First-principles data

| compound | space group | case | method | result | experiment |
|---|---|---|---|---|---|
| magnesium metasilicate (MgSiO$_{3}$) | C2/m, No. 12 | (100) facet, 6.3 Å thick film | LAK | conduction band minimum below the vacuum level 2.67 eV | - |
| PdSeS | P2$_{1}$2$_{1}$2$_{1}$, No. 19 | - | DFT-PBEsol | unit cell dimension a 5.619 Å; cell length b 5.718 Å; c lattice constant 7.414 Å; mass density 6.063 g/cm3; mean nearest-neighbor separation 2.280 Å; shortest interatomic distance d$_{min}$ 2.256 Å | - |
| OsSe2 | Pa-3 | neutral Os vacancy, 24-atom cell, Os-rich | DFT (r2SCAN) | defect formation energy 1.90 eV | - |
| ordered In$_{0.25}$Ga$_{0.75}$P$_{0.75}$Sb$_{0.125}$As$_{0.125}$ | P1, No. 1 | - | revTPSS | electron band mass 0.08 mₑ | - |
| rock-salt PbSe | Fm-3m | - | HSEsol | computed band gap 0.64 eV | band gap 0.26 eV (rocksalt, direct) |
| AgCdSb | F-43m | (110) surface, 6.9 Å film | DFT-PBE | N(E) within ~0.2 eV of E$_{F}$ 0.401 states/eV per atom | - |
| RuZrTiN$_{3}$ | P3m1, No. 156 | S replacing N (next to 3 Ru and 3 Ti), with 8.33% sulfur | DFT-PBE | N(E) within ~0.4 eV of E$_{F}$ 0.329 states/eV per atom | - |
| ZnZrO3 | R3c | - | DFT-PBEsol | electron band mass 0.48 mₑ | - |
| CaMgMoO8W | I-4 | - | DFT (r2SCAN) | computed band gap 3.54 eV | - |
| CaHfNi$_{2}$C$_{2}$ | P-4m2, No. 115 | neutral Ca vacancy, supercell size: 24 atoms | DFT-PBE | N(E) within ~0.4 eV of E$_{F}$ 0.516 states/eV per atom | - |
| ordered NaCl$_{0.5}$Br$_{0.5}$(11-20) surface | R-3m, No. 166 | 15.9 Å thick film | PBE+D4 | conduction band minimum below the vacuum level 1.95 eV | - |
| Ga$_{2}$AlSb$_{3}$(100) surface | Imm2, No. 44 | 8.7 Å thick film | TPSS | IP 4.66 eV | - |
| baddeleyite (zirconium dioxide) | - | Nb replacing Zr, with 12.5% niobium | DFT-PBE | unit cell dimension a 5.174 Å; cell length b 5.222 Å; c lattice constant 5.377 Å; ⟨d$_{NN}$⟩ (dopant site, 7-fold coordination) 2.139 Å; volume change per atom -0.845 % | - |
| SrLa$_{3}$Si$_{8}$ | C222, No. 21 | - | DFT (LDA) | volume 20.9 Å³/atom | - |
| Al$_{2}$Cu | - | (100) surface slab, around 9 angstroms thick, outermost aluminum swapped out for iridium | PW91 | E$_{vac}$ − E$_{F}$ 4.88 eV | - |
| anti-CdI2-type dititanium oxide(10-10) surface | - | 12.9 Å thick film | DFT-PBE | surface energy σ 2.61 J m-2 | - |